Fe<sub>4</sub>CoNi<sub>3</sub> [#99], +2.4% isotropic strain within the (100) plane; PBEsol; volume 11.1 Å³ per atom
HgZnGaP<sub>2</sub> [#10]; PBE; formation energy 0.11 eV per atom